formula	symmetry	system	method	remark	result
ordered Hf₀.₆Ti₀.₄N	#139	Ta_{Hf} center (site 2 of 2), 1 in 15	DFT-HSE06	doubtful: it includes the strain energy of another functional's geometry	ΔE_sub 1.37 eV
Zr₅S₈	#12	V_{Zr}× center (site 2 of 3), 26-atom cell, Zr-rich	DFT-PBEsol	-	E_form 4.33 eV
Ti₆RuCo₃Cu₂	#99	Ag_{Ru} center, 1 in 4	DFT-r2SCAN	doubtful	cell length a 3.030 Å; lattice constant c 18.28 Å; average distance from the dopant site to its 8 nearest neighbors 2.712 Å; change in average atomic volume 0.690 %
AgAuCuSn	P3m1	(11-20) surface, 4.2 Å film	DFT-PBEsol	-	average nearest-neighbor distance 2.565 Å; extent of the slab's atomic coordinates along the surface normal 2.410 Å; minimum atomic pair distance r_min 2.542 Å
(100)-oriented MgCu₂Zn₄ surface	#139	9.5 Å film	DFT-HSE06	doubtful	electron work function 3.91 eV
Ag6SnSb	Pmm2	-	DFT-r2SCAN	-	cell volume per atom 19.1 Å3/atom
ε-iron monosilicide	-	Cu_{Fe} center, 1 in 16	TASK	-	computed HOMO-LUMO energy gap ΔE_HL 0.000 eV
ScHfIrCo	#216	-	DFT-HSE06	-	magnetic moment 0.26 μB/atom
Sr₂CuSb	#139	-	mBJ	-	computed band-gap energy 0.33 eV
Sr₂AgGa₄Ge₃	#21	Al_{Ge} center (4-fold site), 1 in 9	SOGGA	-	density of states within about 0.4 eV of the Fermi energy 0.303 states/eV per atom
Na₂MnSnSe₄	#82	V_{Na}× center (site 1 of 2), 32-atom cell	DFT-HSE06	-	computed largest eigenvalue gap in the neighborhood of the Fermi level 1.873 eV; computed HOMO-LUMO energy gap ΔE_HL 0.000 eV; net spin magnetic moment per cell 1 Bohr magnetons; maximum spin magnetic moment on a single atom 4.535 Bohr magnetons
CaYTeSe	#160	-	r2SCAN+rVV10	-	density of states within about 0.2 eV of the Fermi energy 0.399 states/eV per atom; avg. Fermi velocity v_F 5.707 10⁵ m/s